First-principles data

compound  system  functional  remark  energy separation from the monolayer WS2 VBM up to the (-2/-3) transition level [eV]
an S vacancy with added 2 F near the interface of amorphous HfO2 on monolayer WS2  1.5 Å into the monolayer WS2 from interface 1  r2SCAN+rVV10  one site in one model; one charge is only metastable; a nearby site is lower; a lower state of another sort isn't counted; includes a wider rearrangement of the stack; the same calculation in HSE06 missed its lab check  2.13